| Crystal | Case | Method | Remark | Result |
|---|---|---|---|---|
| surface dissociation step AlH(CH2CHCH2)* + * → Al(CH2CHCH2)* + H* on Al/Ni-terminated NiAl(110) | - | r2SCAN+rVV10//rev-vdW-DF2 | this method puts whole depositions too far uphill | reaction energy with each species adsorbed separately -0.16 eV |
| the reaction CH3CH(CH3)NCH* → CH3C(CH3)NCH* + H* on Si-terminated CoSi2(111) | - | RPBE//rev-vdW-DF2 | not checked against measurements | reaction energy with each species adsorbed separately 0.35 eV |
| otherwise H-covered 4H-SiC(11-20) | reaction H(g) + CH3* → CH4(g) (abstraction by a radical) at a surface Si atom, a neighbouring C bears H, 1.07 nm² cell | rev-vdW-DF2//r2SCAN+rVV10 | not checked against measurements | net reaction energy including product desorption, from separated reactants to separated products -1.17 eV |
| surface dissociation step AlH2Cl* + * → AlH2* + Cl* on Al/Sc-terminated Al3Sc(111) | - | RPBE//rev-vdW-DF2 | this method puts whole depositions too far uphill | reaction energy with each species adsorbed separately -0.11 eV |
| dimerized Si(100)-(2×1) surface saturated with one H atom per dimer atom | reaction Hacac → C5H8O2* (in which the surface's Si-Si bond parts; Hacac = acetylacetone (enol)), cell footprint 1.18 nm² | HSE06-D3(BJ)//r2SCAN+rVV10 | not checked against measurements | ΔE_rxn (separated reactants → adsorbed products) -0.76 eV |
| Y2O3 with an amorphous structure | reaction Y-O + H2O → Y-OH + H-O of one molecule with one Y-O bond, at one 2.18 Å bond picked as typical, with the attacked Y bonded to 6 O, and the leaving O to 5 Y at angles of 85°, 103°, 118° and 150° to the bond | PBE0-D3(BJ) on r2SCAN+rVV10 geometries | the same calculation in r2SCAN+rVV10 missed its lab check on reaction energies; a learned potential made the glass; other bonds change too; the search is unsure in glasses with a metal; the molecule falls apart with no barrier; the attacked bond doesn't fully break | reaction energy ΔE referenced to the isolated molecule and the bare glass, negative if favorable -1.33 eV |
| Zr2Al2O7 with an amorphous structure | reaction Al-O + H2O → Al-OH + H-O of one molecule with one Al-O bond, one scissile bond of 1.79 Å chosen for a low-energy product, 4 O around the attacked Al, 2 Al and 1 Zr around the leaving O at 112° and 135° to the scissile bond | r2SCAN on r2SCAN+rVV10 geometries | the same calculation in r2SCAN+rVV10 missed its lab check on reaction energies; a learned potential made the glass; other bonds change too; the search is unsure in glasses with a metal; the molecule falls apart with no barrier; the attacked bond doesn't fully break | reaction energy ΔE referenced to the isolated molecule and the bare glass, negative if favorable -0.60 eV |
| cyclo[CH2CH2CH2CH2CH2CH2CH2CH2]* → cyclo[CH2CH2CH2CH2CH2CH2CH2CH]* + H* on Ru(0001) | - | optB88-vdW//rev-vdW-DF2 | not checked against measurements | reaction energy with each species adsorbed separately 0.02 eV |
| CHCHCHCHCHC* → CCHCHCHCHC* + H* on Rh(111) | - | optB88-vdW//rev-vdW-DF2 | not checked against measurements | reaction energy with each species adsorbed separately -0.16 eV |
| reaction CN* → C* + N* on Hf/N-terminated HfN(100) | - | rev-vdW-DF2 | not checked against measurements; the program warned about an electronic state | reaction energy with each species adsorbed separately 2.49 eV |
| amorphous HfO2 with 6.7 OH per nm² | reaction OH* + SiMe3(NHSiMe3) → hmds* + H2O (SiMe3(NHSiMe3) = hexamethyldisilazane), 1.19 nm² cell | optB88-vdW//r2SCAN+rVV10 | not checked against measurements; one patch of a glass that a learned potential made | ΔE_rxn (separated reactants → adsorbed products) -0.31 eV; net reaction energy with reactants and products at infinite separation 0.66 eV; overall reaction energy, separated reactants to separated products (annealed surface) 0.37 eV; gaseous product desorption energy 0.97 eV |
| amorphous SiO2 with 4.1 OH per nm² | reaction O-[C4H12NSi]* + Ru(dmpd)2 → O-Ru(dmpd)* + [C4H12NSi]dmpd (Ru(dmpd)2 = bis(2,4-dimethylpentadienyl)ruthenium) at a full inhibitor layer of bis(dimethylamino)dimethylsilane (bound by SiMe2(NMe2)2 + H* → SiC4H12N* + C2H7N; 2.1 per nm²), 1.45 nm² cell | optB88-vdW//r2SCAN+rVV10 | not checked against measurements; one patch of a glass that a learned potential made; the slab has a lower form | ΔE_rxn (separated reactants → adsorbed products) 1.50 eV; net reaction energy with reactants and products at infinite separation 2.41 eV |
| reaction Ir(cod)* + O* → Ir(cyclo[CCH2CH2CHCHCH2CH2CH])* + OH* on Ir(111) | cod: 1,5-cyclooctadiene | rev-vdW-DF2 | this method puts whole depositions too far uphill | reaction energy with each species adsorbed separately 0.09 eV |
| reaction between adsorbed Al(CH3CH(CH2)CH3)3Cl and adsorbed Ta(CH3)3Cl that yields adsorbed Al(CH3CH(CH2)CH3)2Cl and adsorbed Ta(CH3CH(CH2)CH3)(CH3)3Cl on the Al-terminated (110) surface of Al3Ta | - | r2SCAN+rVV10//rev-vdW-DF2 | this method puts whole depositions too far uphill; a pose with a barely broken bond is lower | reaction energy with each species adsorbed separately 0.51 eV |
| the reaction SiClF3* → SiClF2* + F* on Si-terminated NiSi2(111) | - | optB88-vdW//rev-vdW-DF2 | not checked against measurements | reaction energy with each species adsorbed separately -0.65 eV |
| clean Co(0001) surface | reaction HfCp(OMe)3 → C8H13HfO3* + H* (by C-H scission; HfCp(OMe)3 = (cyclopentadienyl)trimethoxohafnium), cell footprint 0.84 nm² | rev-vdW-DF2//r2SCAN+rVV10 | not checked against measurements | adsorbed-product state energy with respect to the isolated reactants (with annealing of the surface) -1.67 eV |
| Si0.5Ge0.5(100) 2×1 with a single H bonded to each dimer atom | etch step (*Ge)2(*SiH)GeH + H2O2(g) → (*Ge)(*SiH)GeH(OH) + *Ge(OH) (H2O2 breaking the Ge-Ge back bond), simulation cell with a 1.22 nm² cross-section parallel to the surface | RPBE//r2SCAN+rVV10 | not checked against measurements; one random arrangement of the alloy; other bonds change too | reaction energy referenced to the separated reactants -2.03 eV |
| H2O(ads) → OH(ads) + H(ads) on ε-TaN(10-11) (N termination) | - | r2SCAN+rVV10//rev-vdW-DF2 | not checked against measurements | reaction energy with each species adsorbed separately -1.92 eV |
| FSG (SiOF) with 7 at.% F (modeled as Si36F8O68) | reaction Si-O + H2O → Si-OH + H-O of one molecule with one Si-O bond, single site chosen for a low-energy TS and product: bond length 1.63 Å, Si under attack bound to 4 O, departing O bound to 2 Si with a bond angle of 123° | r2SCAN on r2SCAN+rVV10 geometries | the same calculation in r2SCAN+rVV10 missed its lab check on reaction energies; the glass is a bond-switching model | reaction energy ΔE referenced to the isolated molecule and the bare glass, negative if favorable -0.28 eV |
| fluorinated rutile GeO2(110), with 5.6 terminal F and 5.6 bridging F per nm² | etch step *GeF2 + HF(g) → *GeF2-F + H (on 1 O) (HF splitting its H-F bond), at a site with one Ge that starts bonded to O at 1.84, O at 1.84, O at 1.86, O at 1.86, F at 1.92 and F at 1.92 Å, 1.07 nm² cell | HSE06-D3(BJ)//r2SCAN+rVV10 | not checked against measurements; other bonds change too; sensitive to the slab's thickness; the product isn't quite the equation's | ΔE_rxn from isolated reactants to product 1.29 eV |
| reaction MoH2Cp2* + H* → MoH2(Cp)* + CpH* on Mo(110) | - | optB88-vdW//rev-vdW-DF2 | this method puts whole depositions too far uphill | reaction energy with each species adsorbed separately -1.31 eV |
| the reaction Mo(C6H6)(NH2)* → Mo(NH2)* + C6H6* on Mo/N-terminated β-Mo2N(001) | - | rev-vdW-DF2 | this method puts whole depositions too far uphill | reaction energy with each species adsorbed separately -0.28 eV |
| the reaction AlI3* + RhCl3* → AlClI3* + RhCl2* on Al/Rh-terminated RhAl(110) | - | rev-vdW-DF2 | this method puts whole depositions too far uphill | reaction energy with each species adsorbed separately -0.53 eV |
| PF2_ad → PF_ad + F_ad on RhSi(011) (MnP-type, Si-terminated, axes b < a < c) | - | optB88-vdW//rev-vdW-DF2 | not checked against measurements | reaction energy with each species adsorbed separately -1.13 eV |